Computed values

At the DFT (PBE) level, the 2.5 nm HfO$_2$ film on 0.5 nm SiO$_2$ with a top electrode of TaC, 3 N in the oxygen atomic layer and 4 Ru in the contact layer shows a work of separation of 4.57 J/m².
According to PBE, the B-type CoSi$_2$ contact to 3 × 10²⁰ cm⁻³ doped Si with 1/3 monolayer of P in atomic plane 1 has a work of separation of 2.24 J/m², a Fermi level's depth in the slab's own bands of 0.00 eV, a log10 of the n-type contact resistivity of -9.27 Ω cm² and a log10 of the p-type contact resistivity of -8.69 Ω cm².
At the DFT (PBE) level, the TiN-gated stack (high-k: 1.2 nm HfO$_2$, IL: 0.4 nm SiO$_2$) with the O plane co-doped with 2 C and 1 N shows a work of separation of 8.23 J/m².